Crystal	Space group	Theory	Result
CaLaMo2O6	Pm, monoclinic	r2SCAN+U shifted to the HSE06 gap	refractive index at 589 nm (at 42° from c) 1.18; refractive index at 589 nm (along b) 2.33; refractive index at 589 nm (at 42° from a) 2.52
Ni5Te2O12	C2, monoclinic	r2SCAN+U shifted to the HSE06 gap	refractive index at 589 nm (at 31° from c) 2.37; refractive index at 589 nm (at 18° from a) 2.52; refractive index at 589 nm (along b) 2.58
Cs2MoSe4	Pnma, orthorhombic	r2SCAN+rVV10 shifted to the HSE06 gap	refractive index at 589 nm (along a) 3.22; refractive index at 589 nm (along b) 3.41; refractive index at 589 nm (along c) 3.41
Cs3Tm2YS6	C2/m	r2SCAN+rVV10 shifted to the HSE06 gap	refractive index at 589 nm (perpendicular to the ab plane) 2.23; refractive index at 589 nm (along b) 2.29; refractive index at 589 nm (along a) 2.29
Gd3CdAlS7	P6_3, hexagonal	r2SCAN shifted to the HSE06 gap	refractive index at 589 nm (across c) 2.63; refractive index at 589 nm (along c) 2.65
K2IrCl4F2	I4/mmm, tetragonal	r2SCAN shifted to the HSE06 gap	refractive index at 589 nm (across c) 1.88; refractive index at 589 nm (along c) 1.73
PmInSnBr6	P-31c	r2SCAN+rVV10 shifted to the HSE06 gap	refractive index at 589 nm (across c) 2.25; refractive index at 589 nm (along c) 2.18
LiCa2HgF8	P-1, triclinic	r2SCAN shifted to the HSE06 gap	refractive index at 589 nm (at 25° from c) 1.53; refractive index at 589 nm (at 25° from a) 1.75; refractive index at 589 nm (at 33° from b) 2.27
LiLa2TaO6	P21/c	r2SCAN shifted to the HSE06 gap	refractive index at 589 nm (at 18° from c) 2.08; refractive index at 589 nm (along b) 2.10; refractive index at 589 nm (at 17° from a) 2.11
CsEr5S8	C2/m, monoclinic	r2SCAN+rVV10 shifted to the HSE06 gap	refractive index at 589 nm (at 16° from c) 2.34; refractive index at 589 nm (at 30° from a) 2.40; refractive index at 589 nm (along b) 2.45
Ba3AlO4F	Pnma	r2SCAN shifted to the HSE06 gap	refractive index at 589 nm (along a) 1.84; refractive index at 589 nm (along b) 1.84; refractive index at 589 nm (along c) 1.82
BaLa2F8	C2/m	r2SCAN shifted to the HSE06 gap	refractive index at 589 nm (nearly perpendicular to the bc plane) 1.57; refractive index at 589 nm (along b) 1.59; refractive index at 589 nm (at 8° from c) 1.59